DFT results

## chalcopyrite-type Sb₂SnZn, P substitutional on Sn (P(Sn)), 1/8 substitution
r2SCAN meta-GGA results
remark: doubtful
energy of substitution: 1.11 eV

## intermetallic Cr₃Al [Pm-3n], Sn substitutional on Al (Sn(Al)), 1/8 substitution
r2SCAN+rVV10 results
remark: doubtful: it includes the strain energy of another functional's geometry
energy of substitution: 1.41 eV

## ordered In₀.₂₅Ga₀.₇₅As₀.₁₂₅Sb₀.₈₇₅ [P1], Mg substitutional on In (Mg(In)) (site 2 of 2), 1/6 substitution
HSE06 hybrid DFT results
energy of substitution: 0.07 eV

## D03 Mn₃Si, Au substitutional on Si (Au(Si)), 1/8 substitution
SevenNet-0 (machine-learned potential) results
energy of substitution: 2.49 eV

## strontium tin fluoride Sr₂SnF₈ [C2/m], Sb substitutional on Sn (Sb(Sn)), 1/4 substitution
r2SCAN+rVV10 results
remark: doubtful: it includes the strain energy of another functional's geometry
energy of substitution: 2.54 eV

## palladium silicide Pd₂Si [P31m], Pt substitutional on Pd (Pt(Pd)) (4-fold site), 1/18 substitution
r2SCAN meta-GGA results
energy of substitution: -0.19 eV

## intermetallic PdAu₆Sn [P-6m2], Al substitutional on Sn (Al(Sn)), 1/6 substitution
r2SCAN+rVV10 results
energy of substitution: -0.75 eV

## Nb2Cr3Al [R-3m], Cd substituting for Al, 1 in 4
HSE06 hybrid DFT results
energy of substitution: 2.77 eV

## Al₃As₂Sb [Pmn2₁], Sn substitutional on Al (Sn(Al)) (next to 4 As), 1/12 substitution
r2SCAN+D3(BJ) results
remark: doubtful
energy of substitution: 1.78 eV

## Pb₇S₂Te₅ [P-1], In substitutional on Pb (In(Pb)) (next to 3 S and 3 Te), 1/14 substitution
SCAN+rVV10 results
remark: doubtful: it includes the strain energy of another functional's geometry
energy of substitution: 0.43 eV

## ordered In₀.₈₇₅Ga₀.₁₂₅As₀.₈₇₅Sb₀.₁₂₅ [Cm], Cd substitutional on In (Cd(In)) (site 1 of 5), 1/14 substitution
DFT (PBEsol) results
energy of substitution: 0.63 eV

## GeRhTe [Pbca], Bi substitutional on Te (Bi(Te)), 1/8 substitution
DFT (PBEsol) results
energy of substitution: 0.98 eV

## chalcopyrite As₂MgSi, In substitutional on Si (In(Si)), 1/16 substitution
DFT-LDA results
remark: doubtful: it includes the strain energy of another functional's geometry
energy of substitution: 0.85 eV

## ZrPt5Sb [P4/mmm], Ta substituting for Zr, 1 in 4
HSE06 hybrid DFT results
energy of substitution: 1.77 eV

## Cu₂GeHgS₂Te₂ [Fmm2], Mg substitutional on Cu (Mg(Cu)), 1/8 substitution
DFT (PBEsol) results
energy of substitution: -1.21 eV

## magnesium cadmium sulfide MgCd₂S₃ [P3m1], Al substitutional on Cd (Al(Cd)) (site 4 of 4), 1/12 substitution
PBEsol+D3(BJ) results
remark: doubtful: it includes the strain energy of another functional's geometry
energy of substitution: 0.11 eV

## B2 TiRu [Pm-3m], Fe substituting for Ru, 1 in 16
HSE06 hybrid DFT results
energy of substitution: 2.13 eV

## Sb₂Se₂Te [R3m], Au substitutional on Sb (Au(Sb)) (next to 6 Se), 1/14 substitution
r2SCAN+rVV10 results
energy of substitution: 1.28 eV

## B2 IrAl [Pm-3m], V substituting for Ir, 1 in 16
DFT (PBEsol) results
energy of substitution: 1.38 eV

## stannite Cu2CdSiTe4 [I-42m], Hf substituting for Cd, 1 in 4
HSE06 hybrid DFT results
remark: doubtful: it includes the strain energy of another functional's geometry
energy of substitution: 1.23 eV

## AlB2P3 [P3m1], Si substituting for P (site 4 of 6), 1 in 18
TM results
remark: doubtful: it includes the strain energy of another functional's geometry
energy of substitution: 1.59 eV

## K2VCl3F [Immm], Br substituting for Cl (next to 1 V), 1 in 15
DFT (PBEsol) results
remark: not the ground state
energy of substitution: 0.35 eV

## Cu₃S₃SeV [R3m], Br substitutional on S (Br(S)), 1/12 substitution
r2SCAN+rVV10 results
remark: doubtful: it includes the strain energy of another functional's geometry
energy of substitution: 0.89 eV

## ruthenium copper oxide RuCuO₄ [Pnc2], Ti substitutional on Ru (Ti(Ru)), 1/4 substitution
r2SCAN meta-GGA results
remark: doubtful: the cells may be in different spin or electronic states, so their differences needn't come from the stated change
energy of substitution: -5.78 eV